DFT results

* V3Nb2 (R-3m): SevenNet-l3i5 (machine-learned potential) formation energy 0.04 eV/atom
* Pt5Cd (Cmmm, no. 65): hybrid DFT (HSE06) (remark: doubtful: it includes the strain energy of another functional's geometry) formation energy -0.21 eV/atom
* Au2GaAl2 (Cmc2_1, no. 36): hybrid DFT (HSE06) formation energy -0.24 eV/atom
* ZrPd2NiSi4 (Pm): MS-B86bl (remark: doubtful: it includes the strain energy of another functional's geometry) formation energy -0.49 eV/atom